{"formula": "Ti3Se2O4", "sg": "#5", "case": "-3% biaxial strain parallel to (001)", "xc": "PBE0", "computed band gap [eV]": 3.1}
{"formula": "ZrTiS2Se2", "case": "2D sheet", "xc": "PBE", "computed band gap [eV]": 0.0}
{"formula": "MoSi2", "sg": "#225", "xc": "WC", "computed band gap [eV]": 0.0}
{"formula": "Al2NP", "sg": "#160", "xc": "revPBE+D3(BJ)", "computed band gap [eV]": 0.0}
{"formula": "LaPrCl6", "sg": "#174", "xc": "HSE06", "computed band gap [eV]": 4.5}
{"formula": "zinc-blende GaAs", "sg": "F-43m", "case": "-3% biaxial strain in the (001) plane, other dimensions held", "xc": "PBE0@PBE", "computed band gap [eV]": 1.9, "experimental value": "unstrained GaAs (sphalerite, F-43m): band gap = 1.43 eV (at Γ)"}
{"formula": "HfSnO4", "sg": "#88", "case": "at 12 GPa", "xc": "MS2", "computed band gap [eV]": 3.8}
{"formula": "SiGe", "sg": "#51", "xc": "GW (G₀W₀@PBE)", "computed band gap [eV]": 0.8, "experimental value": "Si0.5Ge0.5 (alloy, amorphous): optical gap = 1.45 eV (film, hydrogenated a-Si,Ge:H, about 50 at.% Ge, glow discharge, Tauc plot)"}
{"formula": "GaPS2Te2", "sg": "C2", "xc": "LDA", "remark": "doubtful: the gap is so narrow that the bands may be crossed or inverted", "computed band gap [eV]": 0.0}
{"formula": "Si3CSn2", "sg": "#156", "case": "at 2 GPa", "xc": "PBE", "computed band gap [eV]": 0.0}
{"formula": "InAl2Sb3", "sg": "Cm", "case": "Cm order with 44% unlike pairs", "xc": "HSE06@PBE", "computed band gap [eV]": 1.2}
{"formula": "NaO", "sg": "Pm-3m", "xc": "PBEsol+D3(BJ)", "computed band gap [eV]": 0.0}